We ran DFT-r2SCAN on tetragonal ZrNb4 in I4/mmm and found that its mean atomic volume is 19.0 Å3/atom. We ran DFT-r2SCAN on orthorhombic Li2GeI4 in Pnma and found that its mean atomic volume is 33.5 Å3/atom. We ran r2SCAN+rVV10 on PbGe5Te6 in P3m1 and found that its mean atomic volume is 28.2 Å3/atom. When Sc7Zr10Ru3 in P1 is calculated with DFT-r2SCAN, the mean atomic volume is 21.4 Å3/atom.